Calculated properties

Cd7S5Te2 (space group R3m), neutral v_Cd center (site 2 of 7), 42-atom host supercell by DFT-LDA → mean outward shift of the defect site's first shell of neighbours -0.180 Å, largest shift of a host atom 0.511 Å
Ba2CuO3(001) surface (space group Immm), thickness t = 6.5 Å by DFT (PBEsol) (remark: doubtful) → density of states within about 0.2 eV of the Fermi level 0.111 states/eV per atom